Simulation summary

HSE06 on r2SCAN geometries gives a Ga atom (neighbours O at 1.82, 1.83 and 1.84 Å; H at 1.70 Å; nearest metal Zn at 3.03 Å; 1.7 Å from the defect) at an O vacancy holding one H (charge 0; as H on metal; the missing O was bonded to 2 Ga and 1 Zn; nearest metals Zn at 1.6 Å, Ga at 1.9 Å, Ga at 2.1 Å, Zn at 3.1 Å and Zn at 3.5 Å) in amorphous gallium zinc oxide with an atomic Ga:Zn ratio of 1:2 (remark: not checked against measurements; a learned potential made the glass; this method's Ga and In couplings were 30 to 70% too small in two measured radicals; the isotropic part lacks core polarization; this form is never the stable one in HSE06) a ⁶⁹Ga isotropic HFC constant of 112 MHz, a smallest-magnitude ⁶⁹Ga A-tensor principal value of 103 MHz, a principal ⁶⁹Ga hyperfine coupling constant of intermediate magnitude of 105 MHz and a gallium-69 principal hyperfine parameter A of largest magnitude of 127 MHz.